DFT results

PBE predicts that the Bi_Te defect in rhombohedral PbSnSTe in R3m (1 of 7 replaced) (remark: doubtful) has a substitution energy E_sub of 1.21 eV.
SevenNet-l3i5 (machine-learned potential) gives Pb2Al3GaO8 in P1 a mean atomic volume of 15.0 Å^3/atom.
vdW-DF-cx gives a 2D form of rhombohedral InSbSe₃ in R3m (1-layer) a formation energy of -0.33 eV per atom.
LDA predicts that In substituting for Si (next to 2 Mo, 6 Si and 4 Ti) in TiMoSi2 in Pmm2 (1 in 16) has a substitution energy E_sub of 1.59 eV.